First-principles data

rVV10 predicts that a (11$\bar{2}$0) slab of Al$_{2}$O$_{3}$ (aluminum oxide) in R3m, No. 160 (9.1 Å film) has a computed band gap E$_{g}$ of 3.22 eV. In experiments on bulk Al2O3 (phase not stated), the band gap is 8.7 eV.

HSE06@PBE predicts that HfSi$_{2}$N$_{4}$ in Pm, No. 6 has a computed band gap E$_{g}$ of 3.55 eV.